DFT results

1. Rh4Al (I4/m), (110) surface, 16.9 Å film: HISS (remark: doubtful: it includes the strain energy of another functional's geometry) specific surface energy 2.53 J/m2
2. Hg3SSe2(100) (Cmc21, no. 36), 19.2 Å thick film: Stillinger-Weber (force field) specific surface energy 0.54 J/m2